* cyclo[CH₂CH₂CH₂CH₂CH₂CH₂CHCH]* on Ir(100): r²SCAN+rVV10//rev-vdW-DF2 (remark: the same calculation in rev-vdW-DF2 missed its lab check on binding energies) harmonic ΔG_ads at 200 °C, 10 Pa -1.02 eV, harmonic ΔG_ads at 300 °C, 10 Pa -0.73 eV, harmonic ΔG_ads at 400 °C, 10 Pa -0.45 eV
* α-alumina, pair made of the H interstitial and Zn replacing Al, charge +2, spin 1, about C1 symmetry, nucleus: O with 4 Al at 1.88 to 2.03 Å, 4.46 Å from the atom with the most spin: r²SCAN on HSE06 geometries (remark: in a test radical the isotropic part was over 25% off the all-electron value) ¹⁷O isotropic hyperfine coupling constant -15.9 MHz, anisotropic part b of the ¹⁷O hyperfine interaction (A∥ = a_iso + 2b) -15.7 MHz
* orthorhombic titanium disilicide (space group Cmcm), Ag replacing Ti, rich limits set by the pure elements or spontaneous vacancies, ignoring other compounds: RPBE on r²SCAN geometries (remark: not checked against measurements) solution energy of Ag under Ti-rich conditions, relative to bulk Ag 4.11 eV, solution energy of Ag under Si-rich conditions, relative to bulk Ag 2.73 eV
* reaction Ni(iPr-dad)2* → Ni(iPr-dad)* + iPr-dad* on Ni/Si-terminated NiSi(111) precovered with 2.6 H per nm², 1.54 nm² cell, iPr-dad: 1,4-diisopropyl-1,4-diazabutadiene: RPBE//rev-vdW-DF2 (remark: the layer rearranges into a higher form than its reference, and a lower one may exist; DFT didn't follow the whole path; the saddle is mainly another motion than the bond's breaking; the reactant is unbound in this method, so this means little) forward activation barrier from the adsorbed reactant 1.75 eV
* β-Si₃N₄(101̄0) with 4.5 NH₂/nm² and 4.5 NH/nm², band of the rock of NH2 bonded to Si (the lower in wavenumber of 2 such; one mode per cell) at the reacting site after the step N-H* + Hf(NMe2)4 → N-Hf(NMe2)3* + HNMe2, 1.3 nm² cell: GGA-PBEsol (remark: such values missed their lab check in r2SCAN+rVV10; the product may have lower forms) band position (harmonic approximation) 825 cm^-1
* amorphous InGaZnO₄ slab bearing 6.9 OH per square nanometer of surface, band of the antisymmetric W-F stretch of F bonded to W (the higher in wavenumber of 2 such; one mode per cell) at the reacting site before the step O-WF5* + H2O → O-WF4(OH)* + HF (earlier: WF6 binds at O-H and loses F as HF), 1.2 nm² cell: GGA-PBEsol (remark: such values missed their lab check in r2SCAN+rVV10; one small patch, and a learned potential made the glass; less sure, as it couples to atoms that were held) band position (harmonic approximation) 576 cm^-1
* initially bare Ag(111), after adsorbing 27.8 F per nm², reaction HF(g) → F(surface) + 1/2 H2(g), 0.86 nm² cell: r²SCAN+rVV10 (remark: this method missed its lab check; a rebuilt layer, which a real surface needn't reach) mean energy of reaction for building up this coverage from zero 0.28 eV
* rutile-type TiO₂ with 2 Y and 1 Mo substituted on the Ti sublattice per 16-formula-unit cell, lowest arrangement found, stress-free, space group P1, the ideal rutile cell's axes a ≤ b, single domain at 0 K and fixed strain: r²SCAN+rVV10 with PBEsol's Born charges and ε∞ (remark: this method missed its lab check; the rutile cell is partly reconstructed; the rutile cell can't hold a distortion that may lower it; the cell is polar, so this may be a frozen ferroelectric's response; undoped rutile TiO2 comes out much too soft) average total (electronic + ionic) dielectric constant 148, static ε_r (E ∥ a) 136, ε_b(0) 135, c-axis static dielectric constant 172
* gaseous LaI2(OH), name: hydroxodiiodolanthanum: binary-encounter-Bethe (BEB) theory on G0W0 levels//ωB97X-D3(BJ) (remark: not checked against measurements) k_iz (Maxwellian, T_e = 2 eV) 1.3e-15 m³/s, k_iz (Maxwellian, T_e = 3 eV) 8.5e-15 m³/s, k_iz (Maxwellian, T_e = 5 eV) 4.4e-14 m³/s, k_iz (Maxwellian, T_e = 10 eV) 1.8e-13 m³/s
* 2×2 In adatom structure of clean InN(0001), neutral Sb atom on N's site, 1.30 nm² cell: HSE06-D3(BJ)//r²SCAN+rVV10 (remark: r2SCAN+rVV10 missed its lab check; includes a rearrangement of the surface) ΔE_seg (L6 → L4), <0 favourable -0.46 eV
* 4H-SiC (space group P63mc), interstitial Au, 4H polytype, charge +1, no free-carrier scattering, 1e20 defects/cm³: r²SCAN + T-matrix and Boltzmann transport (remark: this method missed its lab check on dopants that give free carriers; the defect's scattering is probably a little low; rough, as a distortion around the defect is nearly unstable; its structure depends on the supercell's size) ⟨τ_ph-def⁻¹⟩ at 2 THz (IFC perturbation only) 54 ns⁻¹, ⟨τ_ph-def⁻¹⟩ at 3 THz (IFC perturbation only) 86 ns⁻¹, ⟨τ_ph-def⁻¹⟩ at 4 THz (IFC perturbation only) 23 ns⁻¹, ⟨τ_ph-def⁻¹⟩ at 6 THz (IFC perturbation only) 60 ns⁻¹, ⟨τ_ph-def⁻¹⟩ at 8 THz (IFC perturbation only) 130 ns⁻¹, ⟨τ_ph-def⁻¹⟩ at 12 THz (IFC perturbation only) 140 ns⁻¹
* Ru (space group P63/mmc), Mo-C pair (Mo on Ru's site and interstitial C), 96-site supercell, 3.60 Å apart, sharing 2 host neighbours, C beside 6 Ru: r²SCAN (remark: not checked against measurements) E_bind (> 0 attractive, < 0 repulsive) 0.043 eV
* germanium-I, pair made of substitutional S and substitutional P, at the measured lattice, charge +1, C3v symmetry, local vibrational mode: the highest of 2, 2-fold degenerate: GGA-PBEsol harmonic wavenumber for a supercell of 64 lattice sites with single-k-point sampling 338 cm^-1
* Al3Hf (space group I4/mmm), free-standing 0.63 nm diameter [001] nanowire, D022 structure, 16 atoms per repeat, as Al12Hf4: RPBE on rescaled r²SCAN geometries (remark: this method missed its lab check on elements' work functions; partly reconstructed from the ideal cut) work function 3.98 eV
* cubic equiatomic iron-cobalt (space group Pm3̄m), in tension along [100], other stresses relaxed: GGA-PBEsol transverse strain perpendicular to the loading direction and to [010] at 1% tensile strain -0.4 %, transverse strain perpendicular to the loading direction and to [010] at 2.5% tensile strain -0.9 %, transverse strain perpendicular to the loading direction and to [010] at 5% tensile strain -1.9 %, transverse strain perpendicular to the loading direction and to [010] at 7.5% tensile strain -2.9 %, transverse strain perpendicular to the loading direction and to [010] at 10% tensile strain -3.9 %, transverse strain perpendicular to the loading direction and to [010] at 11.2% tensile strain -4.5 %
* cubic AlSc (space group Pm3̄m), vacancy-assisted Au migration, on Sc's site, paired with a vacancy of Sc: PBEsol on r²SCAN geometries (remark: not checked against measurements) binding energy of the solute–vacancy pair (positive values mean binding) 0.13 eV
* (001)-oriented polar orthorhombic ZrO₂ (space group Pca2_1) between short-circuited titanium-terminated TiN(111) electrodes, 8 cation planes thick, rock-salt TiN strained to fit the film, abrupt single-domain model, polarization counted from cubic fluorite, with 1/2 O removed for each outermost cation at its top interface, polarized away from the top interface: PBEsol with a finer k-mesh on r²SCAN+rVV10 geometries (remark: not checked against measurements; includes any change in the interface's reconstruction) uncorrected ΔE_red (stoichiometric → reduced interface, vs. O₂ at 0 K) 5.08 eV per O removed
* reaction Al(CH₃)₃* → Al(CH₃)₂* + CH₃* on the Al/Ni termination of NiAl(110) precovered by CH₃ at 5.3 per nm², 0.94 nm² cell: optB88-vdW//rev-vdW-DF2 (remark: the same calculation in rev-vdW-DF2 missed its lab check on clean surfaces' barriers; the saddle has no imaginary mode on a rigid slab) reverse reaction barrier with respect to separately adsorbed products 0.33 eV
* bare Ta(110), ordered monolayer of the phosphonic acid C2H7O3P (R-PO(OH)2 → RPO3H* + ½ H2, R = ethyl), 4.35 molecules per nm², 1 per cell: BEEF-vdW on rev-vdW-DF2 geometries (remark: not checked against measurements) per-molecule reaction energy ΔE_r (from the uncoated surface and gaseous reactant, ΔE_r < 0 favorable) -2.79 eV, substrate work function before coating 5.01 eV
* cyclo[CH(SiI)CHCHCHCH]_ads → cyclo[CH(Si)CHCHCHCH]_ads + I_ads at the Si/Ti-terminated Ti₅Si₃(0001) surface: harmonic transition-state theory on rev-vdW-DF2 (remark: this method missed its lab check on barriers; the program warned about an electronic state; no saddle, as the path falls straight to the products) log10(k_rev/s⁻¹) at 300 °C, per site at unit coverages 3.1
* rock-salt tantalum carbide (space group Fm3̄m), Ni replacing Ta: GGA-PBEsol (remark: not checked against measurements) minimum principal component of the elastic dipole tensor (positive = expansive) -2.7 eV, second-largest principal component of the elastic dipole tensor (positive if the defect expands the lattice) -2.7 eV, largest eigenvalue of the defect force-dipole tensor (positive when the defect expands the lattice) 1.2 eV
* Cl_ad on TaSi₂(101̄2) (Si termination), 1.0 Cl atoms/nm², most stable site: rev-vdW-DF2 (remark: a host atom moved far off its site) Cl z-coordinate relative to the top atoms of the clean slab (positive towards vacuum) 0.52 Å, Cl–Ta NN distance 2.50 Å, Cl–Si NN distance 2.73 Å, Bader effective charge of Cl -0.62 e
* wurtzite CdSe, space group P6₃mc (No. 186), doped with Cl at 2.78% of the Se sites (4.9×10^20 cm^-3), periodic array of neutral dopants, at the undoped r2SCAN+rVV10 lattice, no spin-orbit coupling: HSE06 on r²SCAN geometries (remark: not checked against measurements) free electrons per dopant 1, calculated host E_g without dopants 1.556 eV
* Si(001)-(2×1) with all other surface sites capped by H, reaction GeH3SiH3(g) → GeH2SiH3* + H* (dissociative adsorption) at neighbouring atoms of two dimers in one row (bare Si and bare Si), 2.36 nm² cell: r²SCAN+rVV10 (remark: this method missed its lab check on barriers) ΔE‡ (from the adsorbed state) 0.05 eV, relative energy of the transition state (zero = separated reactants) -0.37 eV, reverse barrier height E_b,rev 2.38 eV, overall kinetic barrier (largest cumulative energy climb between any state and a later one) 0.05 eV
* Mo3Al (space group Pm-3n), B trapped at a vacancy of Mo, B next to 11 Mo and 1 Al, one Al atom moved from its own site to a site of Mo, including the vacancy's formation, B taken from α-rhombohedral B, removed Mo referred to the pure element: r²SCAN+rVV10 on rescaled r²SCAN geometries (remark: not checked against measurements) solution energy without ZPE correction 2.59 eV
* interstitial H atom in the vicinity of the a-HfO₂/a-SiO₂ interface, 1.8 Å into the amorphous HfO2 from interface 1, bonded to 1 O at charge +1, bonded to 2 Hf at charge -1, Fermi level at the VBM of amorphous HfO2, against H2 molecules: r²SCAN (remark: one site in one model; not checked against measurements) E_f (q = -1) 3.81 eV
* 1L WSe₂ covered by amorphous HfO₂, O atom (bonded to 3 Hf at 1.98 to 2.15 Å; 5.1 Å from the defect's centre; 3.3 Å into the amorphous HfO2 from the interface) at a Se vacancy with added 2 F (charge 0; 1.3 Å into the monolayer WSe2 from the interface) in a stack: r²SCAN ΔSCF on HSE06+D3(BJ) geometries (remark: atoms' shifts narrowly missed their lab check; one small model of the interface) O 1s binding energy shift relative to the average inside the defect-free amorphous HfO₂ -0.01 eV
* near-interface oxygen vacancy in a-Al₂O₃/a-SiO₂, 6.1 Å into the amorphous SiO2 from interface 1, total charge +1, reaction: among the atoms of Si-H-Si, a step that breaks Si-H and forms O-H: r²SCAN + transition-state theory with a kT/h prefactor (remark: one path at one site in one model; a more direct path may be much lower; may include a change elsewhere in the stack; more than one step, with one saddle converged; not checked against measurements) base-10 logarithm of the zero-point-corrected forward rate in s⁻¹ at 125 °C -26.3, base-10 logarithm of the zero-point-corrected forward rate in s⁻¹ at 400 °C -10.0, base-10 logarithm of the reverse rate constant (s⁻¹) including zero-point energy at 125 °C 2.3, base-10 logarithm of the reverse rate constant (s⁻¹) including zero-point energy at 400 °C 6.9
* gaseous Cu(dmap), name: (1-dimethylamino-2-propoxo)copper: binary-encounter-Bethe (BEB) theory on G0W0 levels//ωB97X-D3(BJ) (remark: not checked against measurements) total ionisation cross section σ_ion for 50 eV electrons 20.9 Å², total ionisation cross section σ_ion for 70 eV electrons 22.7 Å², total ionisation cross section σ_ion for 100 eV electrons 22.8 Å², total ionisation cross section σ_ion for 200 eV electrons 19.3 Å², total ionisation cross section σ_ion for 500 eV electrons 12.2 Å², total ionisation cross section σ_ion for 1000 eV electrons 7.68 Å²
* one Ga atom adsorbed on a monolayer of h-BN: rev-vdW-DF2 (remark: the same calculation in r2SCAN+rVV10 missed its lab check on metal adatoms) E_ads (vs. isolated atom, negative = bound) -0.312 eV
* V_P + H near the interface of In₀.₅Ga₀.₅As strained to the in-plane lattice of InP(001), 2.3 Å into the InP from interface 1: HSE (remark: one site in one model) net magnetic moment (spin only) in charge state +2 0.00 Bohr magnetons, shortest bond length of the H atom, to In, charge state +2 2.039 Å, IAO partial charge on H (charge state +2) -0.18 e
* Zn and Zr co-doped wurtzite AlN (8.33% and 8.33% of cation sites, respectively), (0001) film at -1% biaxial strain, one quasi-random Al40Zn4Zr4N48 cell, uniform polarization reversal through the layered hexagonal structure: HSE06 on r²SCAN+rVV10 geometries (remark: not checked against measurements) energy barrier for polarization reversal 423.2 meV per formula unit